{"formula": "a-InGaZnO (In:Ga:Zn = 4:1:1)", "case": "O atom (bonded to 1 In and 2 Ga; 2.74 Å from the defect) at interstitial H (charge +1; as a hydroxyl; nearest metals Ga at 2.6 Å, In at 2.6 Å, In at 2.8 Å, In at 3.0 Å and In at 3.3 Å)", "xc": "LAK on r²SCAN geometries", "remark": "such values missed their lab check; a learned potential made the glass; the structure isn't a minimum in HSE06; includes a lasting rearrangement of the glass", "nuclear quadrupole coupling constant C_Q of ¹⁷O [MHz]": 6.41}
{"formula": "wurtzite GaN", "sg": "P63mc", "case": "In on Ga's site next to interstitial Li, charge +1, atom: In with 4 N at 2.10 to 2.12 Å, part of the defect", "xc": "HSE06 ΔSCF on r²SCAN geometries", "remark": "such values missed their lab check, which had only other elements", "In 3d BE shift referenced to the indium-on-gallium defect with charge 0 [eV]": 0.41}
{"formula": "Ti3SiC2 (titanium carbosilicide)", "sg": "P6_3/mmc, hexagonal", "xc": "PBEsol on rescaled r²SCAN geometries", "ΔEf [eV atom⁻¹]": -0.9}
{"formula": "NiAl", "sg": "Pm-3m", "case": "Mn-O pair (Mn on Al's site and O off-centre on a vacant Ni site), CsCl type structure, 108-site supercell, 4.52 Å apart, on lattice sites 4.75 Å apart, sharing no host neighbours, O beside 4 Al and 1 Ni", "xc": "DFT (r2SCAN)", "relaxation volume difference ΔΩ_rel (pair minus sum of isolated defects) [Å^3]": 0.0, "largest shift in position of any host atom [angstrom]": 0.29, "Bader charge on Mn [e]": 0.59, "minimum Mn-Ni distance [angstrom]": 2.48, "off-center displacement of Mn [angstrom]": 0.00, "Bader charge on O [e]": -1.71}
{"formula": "LaCl3 (10-10) surface", "case": "reaction La(NMe3)* + 3 Cl* → La vacancy + LaCl3(NMe3)(g) at a top La atom (originally bonded to 8 Cl), periodic surface cell, 1.96 nm² in area", "xc": "ωB97M-V//r²SCAN+rVV10", "remark": "not checked against measurements", "energy to desorb the etch product [eV]": 5.02}
{"formula": "gas-phase proton-transfer ligand exchange between MoOCl3 and (CH3)2NNH2 forming MoO(CH3N(CH3)NH)Cl2 + HCl", "xc": "transition-state theory with Eckart tunneling on ωB97M-V//ωB97X-D3(BJ)", "remark": "this method missed its lab check on rates; overstated, as the saddle lies below the reactants", "log10 of the high-pressure-limit rate constant (cm³ molecule⁻¹ s⁻¹) at 100 °C": -13.1, "log10 of the high-pressure-limit rate constant (cm³ molecule⁻¹ s⁻¹) at 200 °C": -13.8, "log10 of the high-pressure-limit rate constant (cm³ molecule⁻¹ s⁻¹) at 300 °C": -14.1, "log10 of the high-pressure-limit rate constant (cm³ molecule⁻¹ s⁻¹) at 400 °C": -14.4}
{"formula": "InN(0001)-(2×2)-In_ad, clean surface", "case": "reaction Al(CH3)3(g) → Al(CH3)2* + CH3* (dissociative adsorption; Al(CH3)2 goes to the In rest atom and CH3 to the In adatom) at an adatom and the nearest rest atom (bare In and bare In), slab model with a 1.30 nm² lateral cell", "xc": "r²SCAN+rVV10", "remark": "not checked against measurements", "adsorption energy before reaction, E(adsorbed) − E(separated) [eV]": -1.29, "E_rxn (product vs. separated reactants) [eV]": -1.02}
{"formula": "monoclinic zirconium(IV) oxide", "sg": "P2_1/c, monoclinic", "case": "niobium–gallium complex (Nb_Zr–Ga_Zr), charge-state-specific ground-state geometry", "xc": "DFT (r2SCAN)", "remark": "not checked against measurements", "relaxation volume (charge state -1, electron reservoir at the VBM) [Å^3]": -2.9, "relaxation volume (charge state -1, electron reservoir at the CBM) [Å^3]": -3.0}